Simulation summary

According to r2SCAN with HSE06 band edges, a Sr interstitial (Sr_i) in tetragonal SrBe2N2 (space group I4/mcm, no. 140) has a ZPL position for hole capture by a center of charge +1 of 2.50 eV, a dFC (hole capture, initial charge state +1) of 0.51 eV, a mean energy of the phonons coupled to hole capture by a centre of charge +1 of 54 meV, a classical energy barrier for hole capture by multiphonon emission at charge +1 of 1.94 eV, an emission peak energy for radiative hole capture in charge state +1 of 1.99 eV and a free-to-bound emission linewidth at 300 K (hole capture in charge state +1) of 0.44 eV.
According to r2SCAN meta-GGA, orthorhombic Ti3WIr2(130) (space group Cmmm, no. 65) (terminated by half a layer of Ti, with WIr2 beneath) has a specific surface energy of 3.14 J m-2.
At the HSE06 hybrid DFT level, cubic TiV2O4(311) (space group Fd-3m, no. 227) (terminated by half a layer of V, with 4 O beneath, from the bulk band edges) shows an E_vac − E_CBM of 2.13 eV.
According to r2SCAN meta-GGA, orthorhombic Ba3Pt4In4(001) (space group Immm, no. 71) (terminated by half a layer of BaPt2, with Ba beneath) has a specific surface energy of 0.71 J m-2.